Calculated properties

With DFT (r2SCAN), we obtain for Ca on Si's site in Mo3Si (Pm-3n) a QTAIM atomic charge q(Ca) of 1.02 e, a Ca site moment, m(Ca) of 0 μ_B, a defect relaxation volume of 10.7 Å3 and a shortest Ca-Mo interatomic distance of 2.83 angstrom.
Calculations on a C interstitial defect (C_i) in α-Al2O3 (q = +4) with HSE06 (partly with r2SCAN force constants) + T-matrix (remark: not checked against measurements; the defect's scattering is probably a little low; a charged defect's resonance can depend on the cell's size) yield a ν_res, lowest resonant scattering frequency of phonons, sharp or broad, from phase shifts of 7.3 THz.
Calculations on the gas-phase ligand exchange NbCp(CO)4 + Al(CH3)3 → Nb(CH3)(CO)4 + Al(CH3)2Cp with transition-state theory with Eckart tunneling on ωB97M-V//ωB97X-D3(BJ) (remark: not checked against measurements; part of the path wasn't followed, so the barrier may be higher) yield a log₁₀[k_∞(100 °C)/(cm³ molec⁻¹ s⁻¹)] of -43.0, a log₁₀[k_∞(200 °C)/(cm³ molec⁻¹ s⁻¹)] of -35.8, a log₁₀[k_∞(300 °C)/(cm³ molec⁻¹ s⁻¹)] of -32.1 and a log₁₀[k_∞(400 °C)/(cm³ molec⁻¹ s⁻¹)] of -29.7.
Calculations on the reaction Sr* + 2 F* + 2 SiBr4(g) → Sr vacancy + SrBr2(g) + 2 SiFBr3(g) at a top Sr atom (originally bonded to 7 F) on (111)-oriented SrF2 surface (surface area of 1.29 nm² per cell) with ωB97M-V//r2SCAN+rVV10 (remark: r2SCAN+rVV10 missed its lab check on which materials etch) yield an overall reaction energy per removed atom of 4.92 eV.